Relaxed structures from a DFT study of interstitial Ti in Mg3CdTe4 (P-43m)

They can include metastable forms and reference structures, such as a clean host or a free molecule. Learned potentials proposed many of the starting structures, and made any amorphous part.

A periodic cell (6 Cd, 18 Mg, 24 Te and 1 Ti atoms, charge +1, net moment 3 μB), relaxed in DD-RSH-CAM:
49
Lattice="6.4584 -6.4584 6.4584 6.4584 -6.4584 -6.4584 6.4584 12.9167 0" pbc="T T T"
Te 8.198 -4.83 -4.844
Te 8.084 1.633 -4.819
Te 11.326 4.849 -4.805
Mg 6.46 -3.266 -3.276
Mg 9.718 -0.02 -3.289
Mg 6.455 3.23 -3.21
Mg 12.89 3.186 -3.225
Mg 9.712 6.471 -3.223
Mg 9.544 -6.584 -3.103
Mg 13.053 -3.097 -3.107
Te 11.278 -4.819 -1.752
Te 8.171 -1.721 -1.726
Te 8.111 4.817 -1.664
Te 11.31 -11.248 -1.623
Te 4.837 -4.802 -1.626
Te 11.246 1.601 -1.633
Te 4.804 1.653 -1.566
Te 14.63 -1.556 -1.533
Te 14.47 4.737 -1.539
Cd 6.58 -0.142 -0.146
Mg 3.11 3.359 -0.131
Cd 12.891 -6.422 -0.014
Mg 9.711 -3.266 -0.009
Cd 0.037 -0.008 -0.027
Mg 9.656 3.225 -0.017
Mg 16.161 3.208 0.05
Cd 6.49 6.434 -0.027
Mg 9.665 9.697 -0.011
Mg 16.188 -3.227 0.054
Cd 12.896 0.031 0.054
Cd 12.863 6.453 0.055
Te 11.292 -8.068 1.645
Te 8.097 -4.818 1.635
Te 11.261 -1.658 1.643
Te 4.775 -1.554 1.631
Ti 4.874 1.579 1.572
Te 8.005 1.656 1.631
Te 4.852 4.721 1.608
Te 8.094 8.086 1.634
Te 14.551 1.643 1.678
Te 11.231 4.795 1.659
Mg 9.68 -6.452 3.249
Mg 6.428 -3.212 3.181
Mg 9.683 0.035 3.192
Mg 12.886 3.219 3.245
Mg 9.712 6.497 3.245
Te 8.018 -1.555 4.731
Te 11.263 1.615 4.843
Te 14.553 4.81 4.798

A periodic cell (6 Cd, 18 Mg, 24 Te and 1 Ti atoms, net moment 2 μB), relaxed in DD-RSH-CAM:
49
Lattice="6.4584 -6.4584 6.4584 6.4584 -6.4584 -6.4584 6.4584 12.9167 0" pbc="T T T"
Te 11.461 4.964 -4.991
Te 8.143 1.629 -4.747
Te 8.178 -4.831 -4.489
Mg 12.803 3.279 -3.314
Mg 9.777 6.282 -3.305
Mg 6.349 -3.202 -3.154
Mg 12.871 -3.232 -3.232
Mg 9.748 -0.051 -3.226
Mg 6.491 3.239 -3.225
Mg 9.706 -6.509 -2.946
Te 17.452 1.85 -1.839
Te 8.136 -1.688 -1.642
Te 14.534 -1.737 -1.582
Te 4.876 1.58 -1.567
Te 11.302 1.603 -1.63
Te 14.506 4.704 -1.578
Te 8.12 4.777 -1.615
Te 11.282 7.977 -1.644
Te 8.19 10.969 -1.622
Te 11.362 -4.838 -1.538
Mg 9.713 -3.259 0.021
Cd 6.676 0.019 -0.002
Cd 12.942 -0.027 0.004
Ti 2.931 0.056 -0.042
Mg 3.022 3.15 -0.042
Mg 9.729 3.198 0.006
Cd 6.437 6.39 0.001
Cd 12.922 6.397 -0.01
Cd 12.951 -6.459 0.127
Mg 16.234 -3.173 0.137
Mg 16.095 3.227 0.139
Mg 9.69 9.405 0.055
Te 4.726 -1.542 1.54
Te 8.011 -4.774 1.604
Te 4.756 4.726 1.571
Te 11.215 -8.03 1.724
Te 11.273 -1.658 1.674
Te 14.557 1.543 1.705
Te 8.143 1.656 1.702
Te 11.294 4.786 1.678
Te 8.012 7.994 1.705
Mg 6.357 -3.127 3.141
Mg 12.862 3.109 3.235
Mg 9.611 6.345 3.249
Mg 9.49 -6.402 3.312
Mg 9.707 -0.013 3.282
Te 8.002 -1.599 4.796
Te 11.242 1.606 4.893
Cd 7.158 -5.277 5.278

A periodic cell (6 Cd, 18 Mg, 24 Te and 1 Ti atoms, charge -1, net moment 3 μB), relaxed in DD-RSH-CAM with forces of up to 0.20 eV/Å left:
49
Lattice="6.4584 -6.4584 6.4584 6.4584 -6.4584 -6.4584 6.4584 12.9167 0" pbc="T T T"
Te 11.465 4.937 -4.976
Te 11.172 -1.737 -4.874
Te 8.174 1.635 -4.815
Te 8.16 -4.803 -4.484
Mg 6.585 3.286 -3.28
Mg 12.825 3.258 -3.306
Mg 9.811 6.324 -3.309
Mg 12.846 -3.237 -3.234
Mg 9.692 -0.05 -3.218
Mg 6.408 -3.179 -3.112
Mg 9.675 -6.507 -2.998
Te 17.474 1.763 -1.78
Te 4.918 1.729 -1.706
Te 14.53 -1.739 -1.603
Te 8.053 -1.569 -1.555
Te 11.277 1.606 -1.638
Te 14.507 4.698 -1.573
Te 8.151 4.828 -1.615
Te 11.29 8.002 -1.629
Te 8.205 10.976 -1.628
Te 11.319 -4.828 -1.544
Mg 3.027 3.098 -0.096
Mg 9.664 -3.219 -0.009
Cd 12.925 -0.028 -0.022
Ti 3.122 0.07 -0.012
Mg 9.694 3.19 0.011
Cd 6.387 6.365 0.007
Cd 12.902 6.38 -0.006
Cd 12.906 -6.46 0.118
Mg 16.266 -3.173 0.084
Cd 6.37 0.046 0.055
Mg 16.135 3.229 0.126
Mg 9.683 9.449 0.071
Te 8.043 -4.812 1.579
Te 11.227 -8.04 1.748
Te 4.722 -1.678 1.687
Te 11.271 -1.649 1.653
Te 14.572 1.526 1.66
Te 8.062 1.641 1.662
Te 11.294 4.748 1.689
Te 8.001 7.972 1.682
Mg 6.45 -3.235 3.233
Mg 9.669 -0.001 3.236
Mg 12.939 3.103 3.242
Mg 9.617 6.347 3.239
Mg 9.528 -6.352 3.368
Te 8.021 -1.568 4.81
Te 11.255 1.596 4.84
Cd 7.213 -5.367 5.363

A periodic cell (6 Cd, 18 Mg, 24 Te and 1 Ti atoms, charge -2, net moment 2 μB), relaxed in DD-RSH-CAM with forces of up to 0.15 eV/Å left:
49
Lattice="6.4584 -6.4584 6.4584 6.4584 -6.4584 -6.4584 6.4584 12.9167 0" pbc="T T T"
Cd 13.811 5.253 -5.349
Te 7.936 -4.651 -4.865
Te 11.29 -1.548 -4.774
Te 11.114 4.678 -4.682
Mg 9.673 -6.477 -3.435
Mg 12.95 -3.132 -3.158
Mg 9.557 -0.055 -3.194
Mg 12.878 3.128 -3.161
Mg 9.637 6.496 -3.227
Mg 6.454 -3.077 -3.126
Te 4.633 1.556 -2.001
Te 11.255 -4.82 -1.694
Te 8.023 4.786 -1.683
Te 14.57 4.803 -1.683
Te 11.167 8.169 -1.653
Te 14.608 -1.575 -1.607
Te 11.22 1.567 -1.607
Te 7.908 -1.411 -1.522
Cd 12.965 -6.491 -0.155
Mg 9.587 -3.108 -0.204
Mg 16.245 3.094 -0.199
Cd 12.863 6.484 -0.145
Mg 16.147 -3.27 -0.042
Ti 3.226 0 0.046
Cd 12.913 -0.005 0.025
Mg 9.678 3.256 -0.038
Cd 6.462 6.455 0
Mg 3.387 3.135 0.081
Mg 9.527 9.781 0.083
Cd 5.546 1.207 1.128
Te 11.368 -8.199 1.409
Te 8.002 -4.722 1.413
Te 14.543 -4.857 1.557
Te 4.979 -1.811 1.595
Te 11.259 -1.67 1.569
Te 14.57 1.66 1.571
Te 11.281 4.848 1.562
Te 8.087 8.004 1.688
Te 8.252 1.77 1.779
Mg 9.691 -6.457 2.671
Mg 12.881 -3.287 3.138
Mg 12.949 3.282 3.139
Mg 9.738 -0.042 3.229
Mg 6.461 -3.386 3.335
Mg 9.816 6.507 3.27
Te 8.287 -8.02 4.453
Te 8.207 -1.716 4.802
Te 11.352 1.664 4.777
Te 11.47 7.861 4.939

A periodic cell (6 Cd, 18 Mg, 24 Te and 1 Ti atoms, charge -3, net moment 3 μB), relaxed in DD-RSH-CAM with forces of up to 0.12 eV/Å left:
49
Lattice="6.4584 -6.4584 6.4584 6.4584 -6.4584 -6.4584 6.4584 12.9167 0" pbc="T T T"
Te 7.998 -4.844 -4.833
Te 11.356 4.823 -4.817
Ti 10.308 -3.257 -3.552
Mg 9.781 -6.507 -3.359
Mg 9.746 0.039 -3.273
Mg 9.663 6.451 -3.333
Mg 6.434 -3.226 -3.195
Mg 12.931 3.202 -3.203
Te 8.291 -1.786 -1.785
Te 4.918 1.506 -1.817
Te 8.113 4.807 -1.801
Te 8.132 -8.089 -1.694
Te 11.225 8.079 -1.671
Te 11.241 1.693 -1.609
Te 11.24 -5.038 -1.476
Te 14.709 -1.658 -1.371
Mg 3.265 3.033 -0.195
Cd 6.476 -6.463 -0.084
Mg 16.163 3.176 -0.104
Cd 13.11 -6.62 0.03
Mg 16.345 -3.381 0.009
Mg 9.741 -3.281 0.018
Mg 3.2 -3.196 -0.02
Cd 12.875 0.012 -0.033
Mg 9.494 3.313 0.117
Te 4.265 5.302 0.946
Cd 7.213 5.382 0.982
Cd 5.474 1.359 1.203
Te 4.881 -1.625 1.455
Te 11.284 -8.179 1.578
Te 8.036 -4.821 1.599
Te 14.542 -4.798 1.615
Te 11.273 -1.629 1.62
Te 14.545 1.689 1.585
Te 11.331 4.832 1.572
Te 8.06 8.2 1.584
Te 8.35 1.376 1.668
Mg 6.906 3.466 3.009
Mg 9.419 6.251 3.031
Mg 9.707 -6.454 3.1
Mg 6.285 -3.273 3.123
Mg 12.897 -3.219 3.153
Mg 12.851 3.207 3.219
Mg 9.841 -0.046 3.431
Te 8.119 -8.078 4.719
Te 8.019 -1.812 4.678
Te 11.164 7.973 4.681
Te 11.517 1.559 4.896
Cd 12.86 6.42 6.316

A periodic cell (6 Cd, 18 Mg, 24 Te and 1 Ti atoms, charge -4), relaxed in DD-RSH-CAM with forces of up to 0.18 eV/Å left:
49
Lattice="6.4584 -6.4584 6.4584 6.4584 -6.4584 -6.4584 6.4584 12.9167 0" pbc="T T T"
Te 10.941 -1.158 -5.035
Te 11.322 4.821 -4.896
Te 7.855 -4.78 -4.767
Ti 10.252 -3.573 -3.747
Mg 9.928 -6.423 -3.431
Mg 9.66 6.429 -3.374
Mg 6.307 -3.198 -3.196
Mg 9.636 0.239 -3.156
Mg 12.894 3.274 -3.193
Te 8.343 -1.879 -1.913
Te 4.952 1.489 -1.89
Te 8.109 4.793 -1.875
Te 8.202 -8.018 -1.765
Te 11.185 8.026 -1.654
Te 14.524 -1.699 -1.585
Te 11.226 1.834 -1.514
Te 11.254 -4.732 -1.387
Cd 6.529 -6.46 -0.109
Cd 13.01 -6.549 -0.133
Mg 16.225 -3.29 -0.081
Cd 12.858 0.014 -0.076
Mg 3.438 3.074 -0.09
Mg 16.139 3.198 -0.127
Mg 9.647 -3.154 0.138
Mg 9.658 9.625 0.052
Mg 9.407 3.401 0.247
Cd 7.358 5.353 1.008
Cd 5.373 1.251 1.151
Te 11.253 -8.129 1.509
Te 14.522 -4.801 1.512
Te 4.938 -1.816 1.507
Te 8.352 1.182 1.461
Te 8.042 -4.845 1.644
Te 14.54 1.683 1.555
Te 11.41 4.853 1.607
Te 11.298 -1.569 1.668
Te 8.013 8.181 1.662
Mg 6.72 3.206 2.791
Mg 9.712 -6.48 3.108
Mg 12.92 -3.248 3.086
Mg 9.519 6.308 3.071
Mg 6.376 -3.309 3.243
Mg 12.864 3.168 3.25
Mg 9.822 0.034 3.399
Te 8.17 -8.146 4.745
Te 8.153 -1.799 4.771
Te 11.202 7.95 4.755
Te 11.459 1.579 4.943
Cd 6.535 -6.5 6.361

A periodic cell (6 Cd, 18 Mg, 24 Te and 1 Ti atoms, charge -4, net moment 2 μB), relaxed in DD-RSH-CAM:
49
Lattice="6.4584 -6.4584 6.4584 6.4584 -6.4584 -6.4584 6.4584 12.9167 0" pbc="T T T"
Te 7.935 -4.892 -4.897
Te 8.224 1.501 -4.673
Te 11.329 4.839 -4.75
Ti 10.166 -3.272 -3.63
Mg 9.855 -6.453 -3.438
Mg 6.429 -3.199 -3.255
Mg 13.055 3.3 -3.221
Mg 9.626 6.44 -3.23
Mg 13.023 -2.738 -2.986
Mg 10.769 -0.617 -3.004
Te 8.299 -1.746 -1.898
Te 4.932 1.457 -1.843
Te 8.204 -7.989 -1.687
Te 8.086 4.742 -1.727
Te 11.223 8.131 -1.682
Te 11.442 1.699 -1.607
Te 11.267 -5.012 -1.479
Te 14.864 -1.626 -1.208
Mg 3.188 2.94 -0.302
Cd 6.47 -6.412 -0.089
Mg 9.706 -3.217 -0.064
Mg 3.167 -3.119 -0.06
Mg 16.158 3.179 -0.113
Mg 9.624 3.17 -0.016
Cd 13.203 -6.545 0.054
Cd 12.97 -0.007 0.085
Mg 16.343 -3.497 0.152
Te 4.148 5.248 0.707
Cd 7.038 5.26 1.075
Cd 5.497 1.491 1.213
Te 4.911 -1.589 1.367
Te 11.284 -8.15 1.524
Te 11.274 4.862 1.497
Te 8.017 8.271 1.488
Te 8.039 -4.774 1.582
Te 11.251 -1.632 1.64
Te 14.576 1.744 1.676
Te 8.297 1.646 1.838
Mg 9.161 6.133 2.89
Mg 9.693 -6.448 3.062
Mg 6.178 -3.292 3.072
Mg 12.949 -3.291 3.089
Mg 12.774 3.272 3.192
Mg 9.766 -0.039 3.434
Te 7.91 -1.83 4.614
Te 11.035 7.945 4.598
Te 8.051 -8.018 4.681
Te 11.481 1.589 4.856
Cd 12.706 6.411 6.265

A periodic cell (6 Cd, 18 Mg, 24 Te and 1 Ti atoms, net moment 4 μB), relaxed in DD-RSH-CAM:
49
Lattice="6.4584 -6.4584 6.4584 6.4584 -6.4584 -6.4584 6.4584 12.9167 0" pbc="T T T"
Te 11.395 4.932 -4.944
Te 11.262 -1.647 -4.836
Te 8.155 1.66 -4.805
Te 8.192 -4.735 -4.536
Mg 12.892 3.278 -3.288
Mg 9.746 6.42 -3.28
Mg 12.898 -3.223 -3.239
Mg 9.707 -0.004 -3.216
Mg 6.423 -3.146 -3.13
Mg 9.738 -6.452 -3.034
Te 4.841 1.692 -1.67
Te 11.29 1.664 -1.661
Te 17.579 1.715 -1.731
Te 8.124 4.833 -1.651
Te 8.183 10.982 -1.747
Te 11.347 -4.795 -1.551
Te 14.551 -1.68 -1.638
Te 8.098 -1.588 -1.579
Te 14.544 4.776 -1.609
Te 11.334 8.024 -1.643
Ti 2.979 0.023 -0.053
Cd 12.911 -0.015 -0.052
Mg 9.674 -3.232 0.022
Mg 16.206 -3.184 0.021
Cd 6.432 0.043 0.009
Mg 3.171 3.206 0.02
Mg 9.675 3.211 -0.011
Cd 6.438 6.436 -0.023
Cd 12.931 6.406 0.02
Mg 9.727 9.517 0.006
Cd 12.964 -6.453 0.059
Mg 16.127 3.238 0.058
Te 8.079 -4.833 1.645
Te 11.271 -1.624 1.634
Te 8.082 1.641 1.65
Te 14.557 1.567 1.613
Te 11.261 4.794 1.645
Te 8.049 8.06 1.638
Te 11.283 -8.07 1.663
Te 4.759 -1.638 1.653
Mg 12.971 -3.177 3.179
Mg 9.661 -0.018 3.232
Mg 12.86 3.104 3.154
Mg 9.628 6.419 3.208
Mg 9.635 -6.466 3.266
Mg 6.471 -3.272 3.266
Te 8.074 -1.648 4.83
Te 11.242 1.61 4.822
Cd 6.544 -6.233 6.207

A periodic cell (6 Cd, 18 Mg, 24 Te and 1 Ti atoms, charge -1, net moment 1 μB), relaxed in DD-RSH-CAM with forces of up to 0.13 eV/Å left:
49
Lattice="6.4584 -6.4584 6.4584 6.4584 -6.4584 -6.4584 6.4584 12.9167 0" pbc="T T T"
Te 11.47 4.933 -5.007
Te 11.131 -1.761 -4.869
Te 8.202 1.612 -4.789
Te 8.267 -4.788 -4.423
Mg 12.842 3.263 -3.338
Mg 9.798 6.288 -3.34
Mg 9.656 -0.098 -3.143
Mg 9.738 -6.554 -2.954
Mg 6.469 -3.146 -3.049
Te 4.758 1.769 -1.884
Te 11.304 1.609 -1.675
Te 17.513 1.682 -1.745
Te 11.299 7.971 -1.687
Te 14.514 -1.748 -1.596
Te 14.507 4.685 -1.563
Te 8.138 4.798 -1.636
Te 8.253 11.053 -1.622
Te 11.314 -4.806 -1.513
Te 7.927 -1.444 -1.412
Mg 2.996 3.132 -0.13
Mg 9.61 -3.163 -0.015
Cd 12.947 0.001 -0.029
Ti 3.208 0.091 0.031
Mg 9.772 3.226 -0.031
Cd 6.371 6.3 0.015
Cd 12.922 6.402 -0.022
Mg 9.6 9.293 0.003
Cd 12.941 -6.425 0.107
Mg 16.253 -3.187 0.079
Mg 16.134 3.182 0.096
Cd 6.232 0.356 0.325
Te 8.019 -4.802 1.588
Te 11.29 -1.626 1.617
Te 11.302 -8.119 1.679
Te 4.51 -1.877 1.685
Te 14.568 1.553 1.694
Te 8.248 1.755 1.733
Te 11.331 4.78 1.68
Te 7.964 7.895 1.693
Mg 13.023 -3.183 3.134
Mg 9.591 -6.459 3.177
Mg 6.377 -3.231 3.209
Mg 6.381 3.188 3.193
Mg 9.618 6.31 3.243
Mg 9.728 -0.009 3.251
Mg 12.928 3.141 3.263
Te 7.982 -1.552 4.753
Te 11.292 1.595 4.868
Cd 7.267 -5.31 5.408

A periodic cell (6 Cd, 18 Mg, 24 Te and 1 Ti atoms, charge -1, net moment 3 μB), relaxed in DD-RSH-CAM:
49
Lattice="6.4584 -6.4584 6.4584 6.4584 -6.4584 -6.4584 6.4584 12.9167 0" pbc="T T T"
Te 11.479 4.939 -5.011
Te 11.132 -1.755 -4.858
Te 8.207 1.612 -4.794
Te 8.221 -4.789 -4.423
Mg 12.838 3.265 -3.333
Mg 9.804 6.29 -3.34
Mg 12.839 -3.259 -3.248
Mg 9.65 -0.099 -3.143
Mg 9.727 -6.547 -2.979
Mg 6.462 -3.149 -3.049
Te 4.789 1.737 -1.871
Te 11.297 1.608 -1.672
Te 17.513 1.679 -1.741
Te 11.295 7.972 -1.68
Te 14.516 -1.748 -1.59
Te 14.511 4.688 -1.564
Te 8.137 4.801 -1.638
Te 8.244 11.06 -1.619
Te 11.305 -4.811 -1.519
Te 7.923 -1.445 -1.413
Mg 3.013 3.118 -0.117
Mg 9.611 -3.163 -0.021
Cd 12.943 0.003 -0.027
Ti 3.227 0.106 0.017
Mg 9.759 3.22 -0.026
Cd 6.367 6.306 0.016
Cd 12.917 6.401 -0.021
Mg 9.611 9.313 0.01
Cd 12.943 -6.425 0.102
Mg 16.26 -3.183 0.083
Mg 16.135 3.183 0.099
Cd 6.22 0.342 0.307
Te 8.025 -4.805 1.587
Te 11.286 -1.628 1.62
Te 11.305 -8.116 1.676
Te 4.56 -1.849 1.663
Te 14.568 1.549 1.693
Te 8.204 1.735 1.717
Te 11.324 4.775 1.682
Te 7.968 7.906 1.691
Mg 13.027 -3.191 3.134
Mg 9.594 -6.461 3.18
Mg 6.383 -3.24 3.215
Mg 9.721 -0.005 3.245
Mg 9.615 6.313 3.245
Mg 12.934 3.143 3.265
Te 7.993 -1.561 4.761
Te 11.287 1.597 4.863
Cd 7.271 -5.316 5.421

A periodic cell (6 Cd, 18 Mg and 24 Te atoms), relaxed in DD-RSH-CAM:
48
Lattice="6.4584 -6.4584 6.4584 6.4584 -6.4584 -6.4584 6.4584 12.9167 0" pbc="T T T"
Te 8.102 -4.865 -4.795
Te 11.279 -1.653 -4.794
Te 8.095 1.602 -4.79
Te 11.313 4.766 -4.791
Mg 9.693 -6.502 -3.202
Mg 6.47 -3.264 -3.207
Mg 12.892 -3.253 -3.189
Mg 9.689 -0.02 -3.195
Mg 6.45 3.196 -3.204
Mg 12.939 3.174 -3.189
Mg 9.718 6.402 -3.207
Te 11.263 -4.853 -1.603
Te 8.1 -1.668 -1.611
Te 14.55 -1.698 -1.583
Te 4.819 1.606 -1.606
Te 11.288 1.601 -1.597
Te 8.123 4.764 -1.62
Te 14.579 4.766 -1.605
Te 11.298 8.053 -1.615
Te 8.124 11.226 -1.611
Cd 12.92 -6.49 0.015
Mg 9.68 -3.256 0.04
Mg 16.169 -3.281 0.039
Cd 6.464 -0.028 0.025
Cd 12.92 -0.036 0.047
Mg 3.23 3.2 0.039
Mg 9.691 3.185 0.047
Mg 16.172 3.172 0.034
Cd 6.5 6.422 0.018
Cd 12.937 6.413 0.011
Mg 9.715 9.641 0.034
Cd 6.483 12.869 0.015
Te 11.292 -8.133 1.661
Te 8.099 -4.866 1.667
Te 4.833 -1.673 1.669
Te 11.266 -1.662 1.68
Te 8.084 1.613 1.683
Te 14.576 1.588 1.675
Te 11.299 4.773 1.661
Te 8.114 8.05 1.663
Mg 9.669 6.377 3.25
Mg 9.7 -6.498 3.255
Mg 6.45 -3.29 3.26
Mg 9.675 -0.024 3.273
Mg 12.934 3.187 3.255
Te 8.088 -1.685 4.847
Te 11.276 8.024 4.842
Te 11.295 1.597 4.851
